First-principles data

| Crystal | System | Functional | Remark | Result |
|---|---|---|---|---|
| an adlayer of atomic H on Al/Cu-terminated η2-CuAl(001) (axes b < c < a) | 1.23 nm² cell | rev-vdW-DF2 | not checked against measurements; lies above a mixture of thinner and denser layers in rev-vdW-DF2 | average formation energy per adsorbate at a coverage of 10.6 nm⁻², relative to gas-phase H2 0.01 eV |
| bare Ta(110) | ordered monolayer of the phosphonic acid C6H7O3P (R-PO(OH)2 → RPO3* + H2, R = phenyl), 3.72 molecules per nm², 2 per cell | BEEF-vdW on rev-vdW-DF2 geometries | this kind of calculation missed its lab check; such changes were mostly too negative | work-function modification Δϕ due to the coating -2.64 eV |
| amorphous Ga-Zn oxide (Ga:Zn = 1:1) | Zn atom (bonded to 4 O at 1.91 to 2.08 Å) (the higher in coupling of 2 such), defect-free, quenched sample 8 | r²SCAN with semicore states | such values missed their lab check; a learned potential made the glass | C_Q(⁶⁷Zn) 25.7 MHz |
| HfSSe over SnS2 (S, Hf and Se planes from the bottom up) at the AbC AcB/AbC BaC midpoint stacking | stacking written from the bottom layer up, anion sites capitalized, lattice mismatch fully accommodated by strain | r²SCAN+rVV10 | not checked against measurements | total energy relative to the AbC AcB stacking 8.40 meV per unit cell; van der Waals gap (distance between facing atomic planes) 3.182 angstrom; Δφ (electrostatic potential in vacuum, above minus below) -37.0 mV |
| reconstructed rutile TiO2(110) after fluorination, with terminal and bridging F and 3.5 O nm⁻² each replaced by 2 F | surface unit cell of 1.15 nm² | r²SCAN+rVV10 | a rebuilt layer, which a real surface needn't reach; sensitive to the slab's thickness | average Bader effective charge of introduced F bonded to 2 Ti, at least one at a height exceeding 0.6 Å above that F -0.73 e; mean bonded F–Ti interatomic distance for introduced fluorine (coordinated by 2 Ti, at least one exceeding its height by more than 0.6 Å) 2.014 angstrom |
| Mo(110), with half a layer of O in threefold hollows (2×1) | C atom (in C4H10O3P; bonded to 2 H and 2 C; one of 2 alike) of reacted BuPO3H2 (split into C4H10O3P (on Mo) and H (on O)), coverage 0.55 per nm² | r²SCAN ΔSCF on r²SCAN+rVV10 geometries | its lab check passed, but had no case like this; other products may be lower | EB(C 1s) (EF = 0, calibrated to one experimental line) 285.06 eV |
| a-In–Ga–Zn–O with cation ratio In:Ga:Zn = 2:1:3 | In atom (bonded to 6 O; 3.61 Å from the defect) at an O vacancy (charge +2; the missing O was bonded to 1 In, 1 Ga and 2 Zn; nearest metals Zn at 2.2 Å, Ga at 2.3 Å, Zn at 2.4 Å, In at 2.6 Å and Zn at 3.4 Å) | r2SCAN | not checked against measurements; a learned potential made the glass; without the cell's charged background, about 0.2 eV higher per unit of positive charge; with the core hole its sign may differ | In 1s XPS binding energy shift (initial-state approximation) referenced to the mean of all In sites in the defect-free film 0.63 eV; defect-induced initial-state shift in the In 1s binding energy of the same atom 0.53 eV |
| InAs(110) at zero adsorbate coverage | etch step *InBr + Br2(g) → *InBr-Br + Br (on 1 As), where Br is shared with In (Br2 splitting its Br-Br bond; once the site has reacted with 1 Br2), surface unit cell of 1.57 nm² | r²SCAN+rVV10 | the saddle covers only a later part of the step | indium-bromine distance in the transition-state geometry, for the bond that forms 3.38 angstrom; Br–Br distance at the saddle point, bond broken by the reaction 3.46 angstrom; lower bound on the imaginary frequency of the transition state 35 cm-1 |
| monoclinic ZrO2 | N_i, Δμi = 0 for all elements, relative to the elemental phases | HSE06 | a lower state may be missing; not checked against measurements | formation energy at the VBM for charge state +2 -0.11 eV |
| periclase (MgO) | Ga_Mg–V_Mg pair, lowest-energy configuration for each charge state | DD-r²SCAN | not checked against measurements | acceptor level (0/−) above Ev 1.85 eV; pressure coefficient of the energy separation from the VBM up to the (0/-1) level 2 meV/GPa; ∂(E_CBM − ε(0/-1))/∂P 62 meV/GPa |
| a-In–Ga–Zn–O with cation ratio In:Ga:Zn = 1:1:4 | O atom (bonded to 1 In and 3 Zn; 3.07 Å from the defect) at an O vacancy (charge 0; the missing O was bonded to 4 Zn; nearest metals Zn at 1.6 Å, Zn at 1.9 Å, Zn at 1.9 Å, Zn at 3.0 Å and In at 3.6 Å) | r2SCAN | not checked against measurements; a learned potential made the glass; with the core hole its sign may differ | O 1s XPS binding energy shift (initial-state approximation) referenced to the mean of all O sites in the defect-free film 0.19 eV; defect-induced initial-state shift in the O 1s binding energy of the same atom 0.07 eV |
| amorphous In-Ga-O with In:Ga = 1:2 | In atom (bonded to 6 O; to 5 O without the defect; 3.56 Å from the defect) at interstitial H (charge -1; as a hydroxyl; nearest metals Ga at 2.3 Å, In at 2.5 Å, In at 2.5 Å, In at 2.8 Å and Ga at 3.1 Å) | HSE06 on r²SCAN geometries | such values missed their lab check, which had only other elements; a learned potential made the glass; metals trap two of the electrons, and in HSE06 such forms are almost never as stable as charge +1; includes a lasting rearrangement of the glass | C_Q(¹¹⁵In) 107 MHz |